Simulation summary

Crystal  Symmetry  System  Functional  Remark  Result
monoclinic ZnCu₂SiO₄  C2/m  -  r2SCAN+rVV10  doubtful  harmonic mean of the directional hole effective masses 2.119 m_e
Cs4ZnAs2  R-3m  -  DFT (PBEsol)  -  lowest q = 0 optical phonon frequency ν_opt (minus sign if imaginary) 27.38 cm⁻¹
monoclinic VZrO₄F  C2/m  point defect Hf_V, 1/4 substitution  r2SCAN+rVV10  -  total spin moment per cell 1 μ_B; maximum local spin moment 0.410 μ_B
orthorhombic SnZrTe₁₀  Amm2  -  DFT-LDA  doubtful: it includes the strain energy of another functional's geometry  ΔHf -0.16 eV atom⁻¹
ZrHf₃S₈  -  ultrathin sheet  TPSS  -  ionisation energy 6.49 eV
tetragonal NiPdHf(110) slab  I4mm  film thickness 6.9 Å  r2SCAN meta-GGA  -  average nearest-neighbor distance ⟨dNN⟩ 2.604 angstrom; slab thickness between the outermost nuclei 4.609 angstrom; minimum atomic pair distance r_min 2.510 angstrom
rhombohedral TaBiBa₂O₆  R3̄  point defect Zn_Ta, 1/4 substitution  HISS  doubtful  total spin moment per cell 0.250 μ_B; maximum local spin moment 0.023 μ_B
orthorhombic AgAuK₂O₄  Amm2  point defect Vac_Au⁰, 32-site supercell  DFT (PBEsol)  -  calculated highest occupied to lowest unoccupied eigenvalue gap 0.000 eV
trigonal Eu₂O₂S(101̄1) slab  P3̄m1  film thickness 11.9 Å  HISS  -  ionisation energy 2.45 eV
L12 CuAu₃  -  point defect Sc_Au, 1/24 substitution  PET-MAD-S 1.6 (machine-learned potential)  -  energy of substitution -1.98 eV
MgSc3Pd2  -  (110) film, about 12 Å thick  HSE06 hybrid DFT  -  workfunction 3.63 eV
monoclinic InBi₂S₄I(010) slab  C2/m  film thickness 3.9 Å  HSE06 hybrid DFT  -  calculated energy band gap 2.98 eV
tetragonal BiAu₂Sr₂  P4/mbm  point defect Pt_Au, 1/12 substitution  r2SCAN-L  -  DOS within ~0.4 eV of EF 0.516 states/eV per atom
monoclinic Bi₂RuO₆  C2/m  -  SOGGA  -  DOS within ~0.4 eV of EF 0.332 states/eV per atom
InNbO4  P2/c  -  HSE06 hybrid DFT  -  calculated widest gap in the density of states around EF 4.814 eV; calculated highest occupied to lowest unoccupied eigenvalue gap 4.814 eV
Zr7In  Fm-3m  neutral H interstitial, 32-atom cell  r2SCAN meta-GGA  -  maximum atomic displacement in the host lattice 0.017 angstrom